Computed values

Formula, Case, Method, Remark, "Initial-state part of the Si 2p3/2 shift (relative to Si bonded to 2 H and 2 N in gaseous SiH2(NEt2)2, after adding the adsorbate-free surface's work function) [eV]"
(111) face of TiN with NH filling all positions of the missing next nitrogen layer, "Si atom (in C4H12NSi; bonded to 2 H and N, and to N of the surface) of the adsorbed product of the step N-H* + SiH2(NEt2)2 → N-SiH2(NEt2)* + HNEt2, coverage 1.08 per nm²", r2SCAN ΔSCF on r2SCAN+rVV10 geometries, not checked against measurements; an idealized termination; the product may have lower forms, -0.55